First-principles data

When La incorporated on the Hf sublattice next to La incorporated on the Hf sublattice in baddeleyite-type hafnium dioxide (charge -1, spin 1/2, about C1 symmetry, nucleus: O with 3 Hf at 2.06 to 2.13 Å, 2.51 Å from the atom with the most spin) is calculated with PBEsol on HSE06 geometries (remark: this charge is never the stable one; the sign means little, as η is near 1), the quadrupole coupling eQVzz/h of ¹⁷O is -1.52 MHz.
When an Al vacancy next to Hf incorporated on the Al sublattice in α-aluminium oxide (R-3c) (charge +1, spin 3/2, about C1 symmetry, nucleus: O with 4 Al at 1.88 to 2.05 Å, 5.12 Å from the atom with the most spin) is calculated with r2SCAN on HSE06 geometries (remark: the ground state is unsure), the quadrupole coupling eQVzz/h of ¹⁷O is -1.72 MHz and the net spin on the atom (in its Voronoi cell) is 0.210 electrons.
We ran r2SCAN on HSE06 geometries on Sr incorporated on the Ga sublattice in monoclinic gallia (charge +1, spin 1, on the Ga site with 6 O at a mean 2.00 Å, about Cs symmetry, nucleus: O with 3 Ga at 1.87 to 2.08 Å, 2.36 Å from the atom with the most spin, mean of 2 alike) (remark: a lower, rearranged state exists; the sign means little, as η is near 1) and found that its quadrupole coupling eQVzz/h of ¹⁷O is 3.23 MHz.
When Hf on Si's site next to interstitial O in α-quartz SiO2 (P3221) (charge +2, spin 1, about C1 symmetry, nucleus: O with 2 Si at 1.61 to 1.62 Å, 2.57 Å from the atom with the most spin) is calculated with r2SCAN on HSE06 geometries, the quadrupole coupling eQVzz/h of ¹⁷O is -5.05 MHz and the net spin on the atom (in its Voronoi cell) is 0.020 electrons.
We ran r2SCAN on HSE06 geometries on Cd on Zr's site in monoclinic ZrO2 (P21/c) (charge -1, spin 1/2, about C1 symmetry, nucleus: O with 2 Zr at 1.99 to 2.06 Å and 1 Cd at 2.16 Å, 2.77 Å from the atom with the most spin) (remark: this charge is never the stable one) and found that its quadrupole coupling eQVzz/h of ¹⁷O is -1.47 MHz and its net spin on the atom (in its Voronoi cell) is 0.044 electrons.
When La incorporated on the Hf sublattice next to La incorporated on the Hf sublattice in hafnium orthosilicate (HfSiO4) (I4_1/amd) (charge -1, spin 1/2, about C2h symmetry, nucleus: O with 1 Si at 1.60 Å, 1 Hf at 2.09 Å and 1 La at 2.50 Å, 2.47 Å from the atom with the most spin, mean of 2 alike) is calculated with r2SCAN on HSE06 geometries (remark: the sign means little, as η is near 1), the quadrupole coupling eQVzz/h of ¹⁷O is 2.73 MHz.
We ran r2SCAN on HSE06 geometries on Ti incorporated on the Hf sublattice next to F incorporated on the O sublattice in HZO (HfZrO4) (Pc) (polar orthorhombic phase, Hf and Zr in alternate (001) planes, charge -1, spin 1, on the O site with 2 Hf and 1 Zr at a mean 2.11 Å, about C1 symmetry, nucleus: O with 2 Zr at 2.11 to 2.18 Å, 1 Ti at 2.16 Å and 1 Hf at 2.17 Å, 2.16 Å from the atom with the most spin) and found that its quadrupole coupling eQVzz/h of ¹⁷O is -1.15 MHz and its net spin on the atom (in its Voronoi cell) is 0.030 electrons.
We ran r2SCAN on HSE06 geometries on Mn incorporated on the Ti sublattice in rutile titania (charge -1, spin 2, about D2h symmetry, nucleus: O with 3 Ti at 1.95 Å, 4.55 Å from the atom with the most spin, mean of 2 alike) and found that its quadrupole coupling eQVzz/h of ¹⁷O is 1.13 MHz and its net spin on the atom (in its Voronoi cell) is 0.003 electrons.
We ran r2SCAN on HSE06 geometries on Te incorporated on the O sublattice in c-indium sesquioxide (charge +1, spin 1/2, about C1 symmetry, nucleus: O with 3 In at 2.18 to 2.22 Å and 1 Te at 2.25 Å, 2.25 Å from the atom with the most spin) (remark: this charge is never the stable one) and found that its quadrupole coupling eQVzz/h of ¹⁷O is -4.24 MHz and its net spin on the atom (in its Voronoi cell) is 0.251 electrons.
We ran r2SCAN on HSE06 geometries on the H interstitial next to Al incorporated on the Mg sublattice in magnesia (MgO) (Fm-3m) (charge +1, spin 1/2, about Cs symmetry, nucleus: O with 1 Al at 1.89 Å, 1 H at 1.98 Å and 5 Mg at 2.07 to 2.43 Å, 1.98 Å from the atom with the most spin) (remark: this charge is never the stable one) and found that its quadrupole coupling eQVzz/h of ¹⁷O is -1.46 MHz and its net spin on the atom (in its Voronoi cell) is 0.100 electrons.
We ran r2SCAN on HSE06 geometries on Ge incorporated on the Y sublattice next to Ge incorporated on the Y sublattice in C-type yttrium(III) oxide (charge +1, spin 1/2, on the Y site with 6 O at a mean 2.28 Å and the Y site with 6 O at a mean 2.28 Å, about C1 symmetry, nucleus: O with 1 Ge at 1.82 Å and 2 Y at 2.26 to 2.32 Å, 1.82 Å from the atom with the most spin) (remark: this charge is never the stable one) and found that its quadrupole coupling eQVzz/h of ¹⁷O is -5.28 MHz and its net spin on the atom (in its Voronoi cell) is 0.092 electrons.